According to HSE06, KVCl₃ (#194) (remark: not the ground state) has an atomic volume of 26.4 Å³ per atom.
According to HSE06, InAl5Sb6 (P3m1) has an atomic volume of 30.3 Å³ per atom.
According to PET-MAD-S 1.6 (machine-learned potential), Ta₂TiMoP₄ (#156) has an E_f of -0.99 eV atom⁻¹.
According to LDA, Ca₂CdTe₂S (#71) has an effective mass of electrons of 0.62 m_e.